{"compound": "quartz (SiO2)", "space_group": "P3_221", "system": "substitutional Cu on the Si site, charge -2, spin 1/2, about C2 symmetry, nucleus: O with 2 Si at 1.61 to 1.65 Å, 4.4 Å from the atom with the most spin, mean of 2 alike", "method": "DD-PBE0 on HSE06 geometries", "isotropic ¹⁷O hyperfine coupling a [MHz]": -0.56, "axial ¹⁷O hyperfine coupling b (A∥ = a + 2b) [MHz]": -0.34, "quadrupole coupling eQVzz/h of ¹⁷O [MHz]": -4.99, "net spin on the atom (in its Voronoi cell) [electrons]": 0.001}
{"compound": "m-HfO2", "system": "H interstitial adjacent to substitutional Al on the Hf site, charge -1, spin 1/2, about C1 symmetry, nucleus: O with 4 Hf at 2.12 to 2.28 Å, 2.16 Å from the atom with the most spin", "method": "PBEsol on HSE06 geometries", "remark": "this charge is never the stable one", "isotropic ¹⁷O hyperfine coupling a [MHz]": -0.50, "axial ¹⁷O hyperfine coupling b (A∥ = a + 2b) [MHz]": -5.66, "net spin on the atom (in its Voronoi cell) [electrons]": 0.074}